{"formula": "In2Sn5Bi2", "sg": "C2/m, monoclinic", "xc": "r²SCAN+rVV10", "states at the Fermi level per eV per atom of its element (In 5s)": 0.12, "states at the Fermi level per eV per atom of its element (In 5p)": 0.23, "states at the Fermi level per eV per atom of its element (Sn 5s)": 0.079, "states at the Fermi level per eV per atom of its element (Sn 5p)": 0.37, "states at the Fermi level per eV per atom of its element (Bi 6s)": 0.033, "states at the Fermi level per eV per atom of its element (Bi 6p)": 0.46}
{"formula": "YScSbSe", "sg": "R3m, rhombohedral", "xc": "r²SCAN+rVV10", "states at the Fermi level per eV per atom of its element (Y 4d)": 0.92, "states at the Fermi level per eV per atom of its element (Sc 3d)": 0.60, "states at the Fermi level per eV per atom of its element (Sb 5s)": 0.006, "states at the Fermi level per eV per atom of its element (Sb 5p)": 0.093, "states at the Fermi level per eV per atom of its element (Se 4p)": 0.046}
{"formula": "Fe3Ti(PO4)6", "sg": "R3, rhombohedral", "xc": "r²SCAN+U", "states at the Fermi level per eV per atom of its element (Fe 3d)": 0.036, "states at the Fermi level per eV per atom of its element (Ti 3d)": 0.031, "states at the Fermi level per eV per atom of its element (P 3p)": 0.005, "states at the Fermi level per eV per atom of its element (O 2p)": 0.34}
{"formula": "RhPd6Au", "sg": "P4/mmm", "xc": "r2SCAN", "states at the Fermi level per eV per atom of its element (Rh 4d)": 1.40, "states at the Fermi level per eV per atom of its element (Pd 4d)": 1.00, "states at the Fermi level per eV per atom of its element (Au 5d)": 0.32}
{"formula": "YNi4Zn", "sg": "F-43m", "xc": "r2SCAN", "states at the Fermi level per eV per atom of its element (Y 4d)": 0.18, "states at the Fermi level per eV per atom of its element (Ni 3d)": 0.76, "states at the Fermi level per eV per atom of its element (Zn 3d)": 0.004}
{"formula": "KCdIn6", "sg": "P4/mmm, tetragonal", "xc": "r2SCAN", "states at the Fermi level per eV per atom of its element (Cd 4d)": 0.006, "states at the Fermi level per eV per atom of its element (In 5s)": 0.053, "states at the Fermi level per eV per atom of its element (In 5p)": 0.30}
{"formula": "ZrPd5", "sg": "C2/m, monoclinic", "xc": "r2SCAN", "states at the Fermi level per eV per atom of its element (Zr 4d)": 0.40, "states at the Fermi level per eV per atom of its element (Pd 4d)": 0.24}
{"formula": "La3Pd2Au3", "sg": "Cmcm", "xc": "r2SCAN", "states at the Fermi level per eV per atom of its element (La 5d)": 0.76, "states at the Fermi level per eV per atom of its element (La 4f)": 0.084, "states at the Fermi level per eV per atom of its element (Pd 4d)": 0.10, "states at the Fermi level per eV per atom of its element (Au 5d)": 0.051}
{"formula": "GdRhPt", "sg": "Imma, orthorhombic", "xc": "r2SCAN", "states at the Fermi level per eV per atom of its element (Gd 5d)": 0.58, "states at the Fermi level per eV per atom of its element (Gd 4f)": 0.039, "states at the Fermi level per eV per atom of its element (Rh 4d)": 0.81, "states at the Fermi level per eV per atom of its element (Pt 5d)": 0.44}
{"formula": "Ti10ZnSb5", "sg": "I422, tetragonal", "xc": "r2SCAN", "states at the Fermi level per eV per atom of its element (Ti 3d)": 1.18, "states at the Fermi level per eV per atom of its element (Zn 3d)": 0.022, "states at the Fermi level per eV per atom of its element (Sb 5s)": 0.009, "states at the Fermi level per eV per atom of its element (Sb 5p)": 0.063}
{"formula": "SrPd2In5", "sg": "Immm, orthorhombic", "xc": "r2SCAN", "states at the Fermi level per eV per atom of its element (Sr 4d)": 0.27, "states at the Fermi level per eV per atom of its element (Pd 4d)": 0.15, "states at the Fermi level per eV per atom of its element (In 5s)": 0.046, "states at the Fermi level per eV per atom of its element (In 5p)": 0.27}
{"formula": "YMgCo2Ge2", "sg": "P-3m1, trigonal", "xc": "r2SCAN", "states at the Fermi level per eV per atom of its element (Y 4d)": 0.57, "states at the Fermi level per eV per atom of its element (Co 3d)": 0.76, "states at the Fermi level per eV per atom of its element (Ge 4s)": 0.017, "states at the Fermi level per eV per atom of its element (Ge 4p)": 0.31}